Computed values

* antiperovskite InSc₃N: r²SCAN shortest Sc–N bond length 2.23 angstrom, shortest Sc–In bond length 3.15 angstrom
* Sn₂KBr₆ in C2/m: r²SCAN+rVV10 shortest Sn–Br bond length 2.62 angstrom, shortest K–Br bond length 3.25 angstrom
* Ni₂Gd₂O₅ in P4/mmm: r²SCAN+U shortest Ni–O bond length 1.90 angstrom, shortest Gd–O bond length 2.44 angstrom
* LaSAt in R3̄m: r²SCAN+rVV10 shortest La–S bond length 2.83 angstrom, shortest La–At bond length 3.47 angstrom
* IrNb₂Te₆ in C2/m: r²SCAN+rVV10 shortest Ir–Te bond length 2.64 angstrom, shortest Nb–Te bond length 2.75 angstrom
* GaInGeF₆ in P3m1: r²SCAN+rVV10 shortest Ga–F bond length 1.84 angstrom, shortest Ge–F bond length 1.96 angstrom, shortest In–F bond length 2.38 angstrom
* NbGd₃O₇ in C222₁: r²SCAN shortest Nb–O bond length 1.92 angstrom, shortest Gd–O bond length 2.24 angstrom
* IrFeZnO₆ in P3̄1c: r²SCAN shortest Fe–O bond length 1.85 angstrom, shortest Ir–O bond length 1.94 angstrom, shortest Zn–O bond length 2.10 angstrom
* Zn₂BaSi₂O₇ in Cmcm: r²SCAN shortest Si–O bond length 1.61 angstrom, shortest Zn–O bond length 1.94 angstrom, shortest Ba–O bond length 2.66 angstrom
* Ag2BeSiTe4 in I-4: r²SCAN+rVV10 shortest Be–Te bond length 2.44 angstrom, shortest Si–Te bond length 2.54 angstrom, shortest Ag–Te bond length 2.76 angstrom
* EuBr₂F in P6₃/mmc: r²SCAN+rVV10 shortest Eu–F bond length 2.34 angstrom, shortest Eu–Br bond length 3.06 angstrom
* GeVO2 in R-3m: r²SCAN shortest V–O bond length 2.00 angstrom, shortest Ge–O bond length 2.13 angstrom